DFT results

With DFT-r2SCAN, we obtain for orthorhombic Ti4V9Al11 (Cmmm) a net magnetic moment of 0.00 μB/atom.
Calculations on SrZrRuO6 (P-31c) with DFT-r2SCAN yield an electrons per atom (filled shells, Zr 4d) of 1.7, a band centre from the Fermi level (filled shells, Zr 4d) of -3.64 eV, an electrons per atom (filled shells, Ru 4d) of 5.4, a band centre from the Fermi level (filled shells, Ru 4d) of -4.90 eV, an electrons per atom (filled shells, O 2p) of 4.9 and a band centre from the Fermi level (filled shells, O 2p) of -2.73 eV.
With DFT-r2SCAN, we obtain for hexagonal Ca2Zn6Ge3 (P-62m) an elastic constant (C11) of 143 GPa, an elastic constant (C12) of 51.2 GPa, an elastic constant (C13) of 21.5 GPa, an elastic constant (C33) of 142 GPa and an elastic constant (C44) of 33.7 GPa.
With DFT-HSE06, we obtain for monoclinic BaCoPuO5 (C2/c) a sizes of the largest moments within atomic spheres (Co) of 2.46 μB, a sizes of the largest moments within atomic spheres (Pu) of 2.25 μB and a sizes of the largest moments within atomic spheres (O) of 0.11 μB.